Crystal	System	Theory	Remark	Result
gas-phase reaction Zr(SH)4 → Zr(SH)3 + SH	-	a collision-limit estimate on ωB97M-V//PBE0-D3(BJ)	not checked against measurements	upper bound on log10(k∞/s⁻¹) at 200 °C -22.1; upper bound on log10(k∞/s⁻¹) at 300 °C -15.0; upper bound on log10(k∞/s⁻¹) at 400 °C -10.0
the gas-phase reaction SbEt2 → SbEt + Et	-	a collision-limit estimate on r2SCAN-D4//PBE0-D3(BJ)	not checked against measurements	upper bound on log10(k∞/s⁻¹) at 200 °C -1.3; upper bound on log10(k∞/s⁻¹) at 300 °C 2.3; upper bound on log10(k∞/s⁻¹) at 400 °C 4.9
gas-phase reaction Fe(dmbd)(CO)3 → Fe(dmbd)(CO)2 + CO	dmbd: 2,3-dimethylbutadiene	a collision-limit estimate on PBE0-D3(BJ)	not checked against measurements; a ground state's spin is unsure	upper bound on log10(k∞/s⁻¹) at 200 °C -0.6; upper bound on log10(k∞/s⁻¹) at 300 °C 2.9; upper bound on log10(k∞/s⁻¹) at 400 °C 5.4
gas-phase reaction HfCl3(acac) → HfCl3 + acac	acac: acetylacetonato	a collision-limit estimate on PBE0-D3(BJ)	not checked against measurements	upper bound on log10(k∞/s⁻¹) at 200 °C -36.9; upper bound on log10(k∞/s⁻¹) at 300 °C -27.0; upper bound on log10(k∞/s⁻¹) at 400 °C -20.0
gas-phase reaction BiH2(OMe) → BiH2 + OMe	-	a collision-limit estimate on CCSD(T)//PBE0-D3(BJ)	not checked against measurements	upper bound on log10(k∞/s⁻¹) at 200 °C -7.7; upper bound on log10(k∞/s⁻¹) at 300 °C -3.2; upper bound on log10(k∞/s⁻¹) at 400 °C -0.1
gas-phase reaction Ti(CF3)(NMe2)3 → Ti(CF3)(NMe2)2 + NMe2	-	a collision-limit estimate on ωB97M(2)//PBE0-D3(BJ)	not checked against measurements; a species has a lower, rearranged form	upper bound on log10(k∞/s⁻¹) at 200 °C -19.6; upper bound on log10(k∞/s⁻¹) at 300 °C -12.5; upper bound on log10(k∞/s⁻¹) at 400 °C -7.6
gas-phase reaction B(NCO)3 → B(NCO)2 + NCO	-	a collision-limit estimate on CCSD(T)//PBE0-D3(BJ)	not checked against measurements	upper bound on log10(k∞/s⁻¹) at 200 °C -41.3; upper bound on log10(k∞/s⁻¹) at 300 °C -30.7; upper bound on log10(k∞/s⁻¹) at 400 °C -23.3
the gas-phase reaction FeCpEt(CO)2 → FeEt(CO)2 + Cp	-	a collision-limit estimate on ωB97M-V//PBE0-D3(BJ)	not checked against measurements; unsure, as CCSD(T) disagrees	upper bound on log10(k∞/s⁻¹) at 200 °C -14.3; upper bound on log10(k∞/s⁻¹) at 300 °C -8.2; upper bound on log10(k∞/s⁻¹) at 400 °C -4.0
gas-phase reaction [MoOF4]2 → 2 MoOF4	-	a collision-limit estimate on ωB97M(2)//PBE0-D3(BJ)	not checked against measurements	upper bound on log10(k∞/s⁻¹) at 200 °C 11.0; upper bound on log10(k∞/s⁻¹) at 300 °C 12.3
gas-phase reaction Ge(NMe2)3(OH) → Ge(NMe2)2(OH) + NMe2	-	a collision-limit estimate on r2SCAN-D4//PBE0-D3(BJ)	not checked against measurements	upper bound on log10(k∞/s⁻¹) at 200 °C -8.5; upper bound on log10(k∞/s⁻¹) at 300 °C -3.5; upper bound on log10(k∞/s⁻¹) at 400 °C 0.0
gas-phase reaction YCl → Y + Cl	-	a collision-limit estimate on CCSD(T)//PBE0-D3(BJ)	not checked against measurements; the program warned about an electronic state	upper bound on log10(k∞/s⁻¹) at 200 °C -41.2; upper bound on log10(k∞/s⁻¹) at 300 °C -31.4; upper bound on log10(k∞/s⁻¹) at 400 °C -24.5
gas-phase reaction SiCl3(OAc) → SiCl3 + OAc	-	a collision-limit estimate on r2SCAN-D4//PBE0-D3(BJ)	not checked against measurements	upper bound on log10(k∞/s⁻¹) at 200 °C -28.1; upper bound on log10(k∞/s⁻¹) at 300 °C -19.7; upper bound on log10(k∞/s⁻¹) at 400 °C -13.8